Compound  Space group  Method  Remark  Result
ScMgIrPt  P4mm  r2SCAN meta-GGA  -  absorption of a small sphere in water (400 to 700 nm) 23 μm²/μm³; absorption of a small sphere in water (700 to 1350 nm) 3.0 μm²/μm³
triclinic K<sub>2</sub>Cu<sub>3</sub>(SeO<sub>3</sub>)<sub>4</sub>  P-1  r2SCAN meta-GGA  -  distance to the next valence band of its spin 0.32 eV
orthorhombic CCl<sub>2</sub>F<sub>2</sub> (dichlorodifluoromethane)  Fdd2  r2SCAN+rVV10  -  mean Bader charge (C) 1.59 e; mean Bader charge (Cl) -0.13 e; mean Bader charge (F) -0.66 e
La6Rh3Zn  P21/m  r2SCAN meta-GGA  -  states at the Fermi level per eV per atom of its element (La 5d) 0.89; states at the Fermi level per eV per atom of its element (La 4f) 0.086; states at the Fermi level per eV per atom of its element (Rh 4d) 0.15; states at the Fermi level per eV per atom of its element (Zn 3d) 0.009
cubic YbRh<sub>3</sub>C  Pm-3m  r2SCAN meta-GGA  -  plasma frequency 2.27 eV; rms Fermi velocity 1.27 ×10⁵ m/s; resistivity times mean free path 16.4 ×10⁻¹⁶ Ω m²
RbTiPo2  C2/c  r2SCAN+rVV10  -  electron density of states mass 5.2 m_e; effective density of conduction states at 300 K 3e+20 per cm³; distance to the next conduction band of its spin 0.25 eV; hole mass 6.9 m_e; hole density of states mass 13 m_e; effective density of valence states at 300 K 1.1e+21 per cm³
tetragonal Nb<sub>4</sub>ZnGa  P4/mcc  r2SCAN meta-GGA  metallic, and in good metals electrons carry most of the heat  bulk over shear modulus 1.65; longitudinal sound speed 6.18 km/s; transverse sound speed 3.57 km/s; mean sound speed 3.97 km/s; Debye temperature 460 K; minimum lattice thermal conductivity 1.1 W/(m K)
tetragonal CoNi<sub>2</sub>CuN  P4/mmm  r2SCAN meta-GGA  -  log moment slope with log volume 0.90; hydrostatic bulk modulus 213 GPa